Computed values

YNi₄P₂(001) (space group P4₂/mnm), 5.3 Å film
functional: SevenNet-l3i5 (machine-learned potential)
surface energy per unit area: 1.6 J/m²

Ta₄W₅ (space group I4/mmm)
functional: PET-OMat-S (machine-learned potential)
heat of formation: -0.1 eV per atom

Au₁₂InSb₃ (space group Fmm2)
functional: HSE03
remark: doubtful: it includes the strain energy of another functional's geometry
excess enthalpy over a mechanical mixture of Pmmn Au₃In and Pmmn Au₃Sb: -5.445 meV atom⁻¹

NiSb₂(001) (space group Pa-3), 12.4 Å film
functional: r²SCAN
N(E) within ~0.2 eV of E_F: 0.361 states/eV per atom

PdSbF₆ (space group Fm-3m), neutral native Pd interstitial (Pdᵢ), 32-atom cell, from the pure elements
functional: r²SCAN+SOC
formation enthalpy: 2.8 eV

Ta₄AlC₃ (space group P6₃/mmc)
functional: rev-vdW-DF2
N(E) within ~0.4 eV of E_F: 0.323 states/eV per atom

Pt₂NiCu₅(11-20) (space group R3m), 5.3 Å film
functional: r²SCAN
work function Φ: 4.6 eV

VRuIr₆ (space group P4/mmm), neutral antisite Ir on the Ru sublattice (Ir_Ru), 32-atom cell
functional: r²SCAN+SOC
N(E) within ~0.4 eV of E_F: 0.873 states/eV per atom

Sc₂ZrS₃ (space group P6₃/mmc), neutral S vacancy defect (Vac_S) (next to 6 Sc), 36-atom cell
functional: r²SCAN+SOC
N(E) within ~0.4 eV of E_F: 0.452 states/eV per atom

Rh₃Ga₂Al₂ (space group R-3m), Pb at the Al position (Pb_Al), 1 in 8
functional: r²SCAN+SOC
remark: doubtful: it includes the strain energy of another functional's geometry
substitution energy E_sub: 2.7 eV

TiRuFeGe (space group F-43m), neutral Ge vacancy defect (Vac_Ge), 32-atom cell
functional: WC
remark: doubtful: the moment doesn't fit the electron count, so bands are partly filled on this k-mesh
cell spin magnetic moment: 2.782 μB
maximum local spin moment: 0.721 μB

Fe₆CoNi (space group P4/mmm)
functional: GAM
N(E) within ~0.4 eV of E_F: 0.665 states/eV per atom
spin polarization ratio near the Fermi energy: -59.20 %
maximum local spin moment: 2.800 μB
MAE (positive for easy axis): -0.008 meV atom⁻¹
MCA energy density (+ easy axis, − easy plane): -0.112 MJ/m³
μ_orb of the most magnetic element: 0.051 μB

Nb₆TeS (space group Pm-3)
functional: PBEsol
heat of formation: -0.2 eV per atom

Ti₂PSb (space group P6₃/mmc), Ge at the Sb position (Ge_Sb), 1 in 8
functional: PBEsol+SOC
N(E) within ~0.4 eV of E_F: 0.522 states/eV per atom

OsCd2C6N6 (space group P-31m), S substituting for N, 1 in 18
functional: r²SCAN
lattice parameter a: 6.452 Å
c-axis lattice parameter: 6.605 Å
average nearest-neighbor distance at the doped site: 1.567 Å
relative variation of the volume per atom: 2.620 %

Sc₂RuIr(110) (space group Fm-3m), 4.5 Å film
functional: TM
remark: doubtful: it includes the strain energy of another functional's geometry
surface energy per unit area: 2.3 J/m²